Calculated properties

| Formula | System | Functional | Remark | Result |
|---|---|---|---|---|
| clean Ru(0001) | reaction MoCl5 → MoCl4* + Cl* at a full inhibitor layer of pyridine (bound by pyridine → pyridine*; 2.5 per nm²), less one molecule per cell,, supercell area of 1.57 nm² | rev-vdW-DF2//r²SCAN+rVV10 | not checked against measurements | ΔETS (vs. separated reactants) -5.11 eV; transition-state energy relative to the adsorbed state 0.11 eV; shift of the transition-state energy by the inhibitor, inhibited less uninhibited surface, each at its best site -0.03 eV; final-state energy with products adsorbed, relative to reactants at infinite separation -5.51 eV |
| clean W(110) | reaction [C6H5N]H* + HfCp2Me2 → [C6H5N]Hf(C5H5)2Me* + CH4 (HfCp2Me2 = bis(cyclopentadienyl)dimethylhafnium) at a full inhibitor layer of aniline (bound by aniline → C6H6N* + ½ H2; 2.0 per nm²), supercell area of 1.48 nm² | rev-vdW-DF2//r²SCAN+rVV10 | not checked against measurements | ΔETS (vs. separated reactants) 0.14 eV; transition-state energy relative to the adsorbed state 0.96 eV; final-state energy with products adsorbed, relative to reactants at infinite separation -1.84 eV; ΔE_rxn (separated reactants → separated products) -1.64 eV |
| methylated amorphous SiO2 (a model of SiOCH), with 2.8 Si-CH3 and 1.4 OH per nm² | reaction [C5H9O2]* + Ru(EtCp)2 → EtCp* + [C5H9O2]Ru(EtCp) (Ru(EtCp)2 = bis(ethylcyclopentadienyl)ruthenium) at a full inhibitor layer of pivalic acid (bound by tBuCOOH + OH* → C5H9O2* + H2O; 0.7 per nm²), 1.45 nm² cell | ωB97M-V//r²SCAN+rVV10 | not checked against measurements; a higher saddle may lie on the way; from a constrained structure, not a true saddle; one patch of a glass that a learned potential made; the slab may have a lower form | ΔETS (vs. separated reactants) 3.58 eV; transition-state energy relative to the adsorbed state 4.43 eV |
| amorphous Si3N4 with 4.3 NH2 and 4.3 NH per nm² | reaction N-H* + Ru(tmm)(CO)3 → N-Ru(CO)3(tmm·H)* (Ru(tmm)(CO)3 = tricarbonyl(trimethylenemethane)ruthenium) at a full inhibitor layer of butanoic acid (bound by nPrCOOH + NH2* → C4H7O2* + NH3; 4.3 per nm²), 1.16 nm² cell | r²SCAN+rVV10 | not checked against measurements; from a constrained structure, not a true saddle; its edge-sharing tetrahedra may be unusually reactive; one patch of a glass that a learned potential made; the slab has a lower form; the true top may be higher | ΔETS (vs. separated reactants) 1.89 eV; transition-state energy relative to the adsorbed state 2.45 eV; shift of the transition-state energy by the inhibitor, inhibited less uninhibited surface, each at its best site 1.51 eV |
| clean Mo(110) | reaction Mo(CO)6 → Mo(CO)5* + CO* at a full inhibitor layer of 2,2,6,6-tetramethyl-3,5-heptanedione (enol) (bound by Hthd → C11H19O2* + ½ H2; 1.3 per nm²), less one molecule per cell,, supercell area of 1.54 nm² | optB88-vdW//r²SCAN+rVV10 | not checked against measurements; from a constrained structure, not a true saddle | ΔETS (vs. separated reactants) -4.45 eV; transition-state energy relative to the adsorbed state 0.05 eV; shift of the transition-state energy by the inhibitor, inhibited less uninhibited surface, each at its best site -0.13 eV |
| clean Cu(111) | reaction [CH3O3S]* + HfCp(NMe2)3 → NMe2* + [CH3O3S]Hf(C5H5)(NMe2)2* (HfCp(NMe2)3 = (cyclopentadienyl)tris(dimethylamido)hafnium) at a full inhibitor layer of methanesulfonic acid (bound by MeSO3H → CH3SO3* + ½ H2; 5.4 per nm²), less one molecule per cell,, supercell area of 1.48 nm² | r²SCAN+rVV10 | not checked against measurements; an unconfirmed saddle; the reference layer relaxed to a lower form | ΔETS (vs. separated reactants) 0.61 eV; transition-state energy relative to the adsorbed state 1.47 eV |
| amorphous Al2O3 with 7.2 × 10¹⁴ F atoms/cm² | reaction aniline → NHPh* + H* (by N-H scission), supercell area of 1.11 nm² | ωB97M-V//r²SCAN+rVV10 | r2SCAN+rVV10 missed its lab check on barriers; one patch of a glass that a learned potential made; the slab has a lower form | ΔETS (vs. separated reactants) -0.19 eV |
| phosphosilicate glass with one P to eight Si (modelled as Si32P4O74) | reaction Si-O + H2 → Si-H + H-O of one molecule with one Si-O bond, mean over 3 typical bonds | r²SCAN+rVV10 | barely checked against measurements; the glass is a bond-switching model; probably about 0.2 eV too low, to judge by coupled cluster on molecules | E(TS) − E(free molecule) − E(empty glass) 2.70 eV; Ea (from the molecule's lowest state next to the bond) 2.70 eV |
| amorphous HfO2 with 6.7 OH per nm² | reaction O-H* + HfCp2Me2 → O-Hf(C5H5)2Me* + CH4 (HfCp2Me2 = bis(cyclopentadienyl)dimethylhafnium) at a full inhibitor layer of acetylacetone (enol) (bound by Hacac + OH* → C5H7O2* + H2O; 3.3 per nm²), less one molecule per cell,, 1.19 nm² cell | HSE06-D3(BJ)//r²SCAN+rVV10 | not checked against measurements; a higher saddle may lie on the way; a spectator ligand has slipped on or left its metal; an unconfirmed saddle; one patch of a glass that a learned potential made | ΔETS (vs. separated reactants) 1.73 eV; transition-state energy relative to the adsorbed state 2.42 eV; shift of the transition-state energy by the inhibitor, inhibited less uninhibited surface, each at its best site 2.21 eV |
| bare TiN(100) surface | reaction SiPh(OMe)3 → C9H13O3Si* + H* (by C-H scission, with the H going to the surface's N; SiPh(OMe)3 = trimethoxy(phenyl)silane), supercell area of 1.16 nm² | r²SCAN+rVV10 | this method missed its lab check on barriers | ΔETS (vs. separated reactants) -1.07 eV |
| clean Co(0001) | reaction Hf(NMe2)4 → Hf(NMe2)3* + NMe2* (Hf(NMe2)4 = tetrakis(dimethylamido)hafnium) at a full inhibitor layer of butanethiol (bound by BuSH → C4H9S* + ½ H2; 6.1 per nm²), supercell area of 1.47 nm² | r²SCAN+rVV10 | not checked against measurements; a structure isn't fully relaxed; a surface atom is drawn up, over an unknown barrier; an inhibitor lifts off the surface, over an unknown barrier; from a constrained structure, not a true saddle; includes a rearrangement of the surface; the inhibitors move aside, over an unknown barrier | ΔETS (vs. separated reactants) 3.90 eV; transition-state energy relative to the adsorbed state 4.42 eV |
| Cu2O(100) with 5.6 bridging OH per nm² (a model of copper's native oxide) | reaction O-H* + MoCl5 → O-MoCl4* + HCl at a full inhibitor layer of acetic acid (bound by AcOH + OH* → C2H3O2* + H2O; 5.6 per nm²), less one molecule per cell,, 1.43 nm² cell | HSE06-D3(BJ)//r²SCAN+rVV10 | not checked against measurements; an unconfirmed saddle | ΔETS (vs. separated reactants) -0.24 eV; transition-state energy relative to the adsorbed state 1.28 eV; shift of the transition-state energy by the inhibitor, inhibited less uninhibited surface, each at its best site 1.77 eV |